* (100) VW3 surface (No. 225), terminated by VW over 2 W: DFT (r2SCAN) workfunction 3.96 eV